DFT results

formula, space group, case, functional, remark, result
the reaction Ir(MeCp)(chd)* → Ir(chd)* + (MeCp)* on Ir(100), -, "chd: 1,3-cyclohexadiene", rev-vdW-DF2, -, "Ir-C bond length in the transition state (breaking bond) 3.27 Å; abs(ν_imag) at the TS, rigid slab 43 cm⁻¹; total net Bader charge of the adsorbed species in the TS geometry 0.15 e; E_ZPE(TS) − E_ZPE(IS) -0.02 eV"
"SiO2(101) (α-cristobalite, 4.9 single silanols/nm²)", -, "band of the O-H stretch of weakly hydrogen-bonded OH bonded to Si (the higher in wavenumber of 2 such; one mode per cell) at the reacting site before the step O-HfBr3* + H → O-HfBr2* + HBr (earlier: HfBr4 binds at O-H and loses Br as HBr), cell area 1.6 nm²", PBEsol, -, mean bond distance of the stretching bonds 0.981 Å
bixbyite indium sesquioxide, "Ia-3, no. 206", "defect pair of F at an interstitial site and a substitutional Zn impurity at the In site, charge -1, spin 1/2, on the In site with 6 O at a mean 2.18 Å, about C1 symmetry, nucleus: In with 6 O at 2.11 to 2.24 Å, 3.53 Å from the atom with the most spin", HSE06, the isotropic part lacks core polarization, smallest-magnitude principal component of the indium-115 hyperfine interaction -16.1 MHz; intermediate-magnitude principal value of the ¹¹⁵In hyperfine tensor -16.9 MHz; ¹¹⁵In hyperfine A-tensor eigenvalue with the largest absolute value -17.6 MHz
α-Al2O3(1-102) covered by 4.1 terminal OH and 4.1 bridging OH groups per nm², -, "etch step HBr(g) → Br (on 1 Al) + H (on 1 O) (HBr splitting its H-Br bond, starting over Al and O), 1.22 nm² surface cell", r2SCAN+rVV10, not checked against measurements, reaction energy ΔE_r (product relative to isolated reactants) -1.78 eV
ruthenium metal, "P63/mmc, no. 194", "pair of substitutional manganese atoms on the Ru sublattice, 96-atom host supercell", r2SCAN, -, distance between the two manganese atoms in the most energetically favorable arrangement found 2.67 Å
monoclinic hafnium dioxide, "P21/c, no. 14", "substitutional Br impurity at the O site, charge +2, spin 1/2, on the O site with 3 Hf at a mean 2.08 Å, about C1 symmetry, nucleus: Hf with 7 O at 2.04 to 2.30 Å, 2.12 Å from the atom with the most spin", HSE06, this charge is never the stable one; the isotropic part lacks core polarization, Hf-177 isotropic HFCC -15.1 MHz; ¹⁷⁷Hf anisotropic hyperfine parameter b (A∥ = a + 2b) -0.63 MHz
alpha-calcium fluoride, -, substitutional Au impurity at the Ca site, DD-RSH-CAM, "spin-orbit coupling matters here, and is left out; less sure for a partly filled d or f shell; the carriers may be the host's own; a charge may not be stable; the host's gap may be too wide; this method missed its lab check", (+3/+2) thermodynamic transition level above the valence band edge 2.69 eV; (+3/+2) thermodynamic transition level below the conduction band edge 10.65 eV; (+2/+1) thermodynamic transition level above the valence band edge 3.10 eV; (+2/+1) thermodynamic transition level below the conduction band edge 10.24 eV
"dimerized Si(100) (2×1) with a monolayer of H, one on each dimer atom", -, "C atom (in C5HCuF6O2; bonded to O and 2 C; one of 2 alike) of the adsorbed product of the step Si-H* + Cu(hfac)2 → Si-Cu(hfac)* + Hhfac, at a coverage of 0.85/nm²", r2SCAN ΔSCF on r2SCAN+rVV10 geometries, "not checked against measurements; the product may have lower forms; less sure, as electrons probably drifted into a level that the hole pulls down", C 1s binding energy shift relative to C bonded to 4 H in gas-phase CH4 0.93 eV; core-hole screening part of the C 1s CLS relative to C coordinated to 4 H in an isolated CH4 molecule -2.75 eV
outward fluorine transport at the (100)-oriented copper surface, -, "the most weakly bound atom of an adsorbed layer of 10.2 F atoms/nm² (6 per cell), with the others left on the surface, from its most stable site 2.15 to 4.3 Å deep to that on the surface", rev-vdW-DF2, "not checked against measurements; a host atom moved far off its site; metastable, as a structure with a displaced host atom lies lower; a lower route may have been missed; the saddle leads to a state with another adatom moved; not the effective barrier, as the route passes a lower minimum that would trap the atom", "transition-state energy relative to the initial state, excluding zero-point energy 0.04 eV"
RuH(PF3)* → Ru(PF3)* + H* on Al/Ru-terminated RuAl(110), -, -, harmonic transition-state theory on optB88-vdW//rev-vdW-DF2, "the same calculation in rev-vdW-DF2 missed its lab check on barriers; a ligand is bound by another atom than usual; the barrier may be far too high, as the path may not begin at the reactant's lowest pose", log10 of the forward rate coefficient in s⁻¹ at 200 °C 8.2; log10 of the forward rate coefficient in s⁻¹ at 300 °C 9.2; log10 of the forward rate coefficient in s⁻¹ at 400 °C 9.9
initially adsorbate-free Al(110) slab with F added at an areal density of 8.9 nm⁻², -, "recoil ejection of AlF from the surface, recoil of 6.032 eV along the outward normal given to the entire AlF group with the ligands it shares with neighbours, 7 Al–Al and 1 F–Al surface bonds, Al 4.31 Å beneath the top atom, cell area 0.90 nm², 0 K, one trajectory", r2SCAN molecular dynamics, -, force on AlF at 592.42 fs (positive back toward the surface) -0.16 eV/Å; force on AlF at 621.84 fs (positive back toward the surface) 0.09 eV/Å
beta-silicon nitride, "P63/m, no. 176", "substitutional Ir impurity at the Si site, charge -1, spin 1, about Cs symmetry, nucleus: Si with 4 N at 1.66 to 1.75 Å, 3.06 Å from the atom with the most spin, mean of 2 alike", DD-PBE0 on HSE06 geometries, the ground state is unsure; the isotropic part lacks core polarization, isotropic HFCC of ²⁹Si -11.5 MHz; b(²⁹Si) (A∥ = a + 2b) -0.74 MHz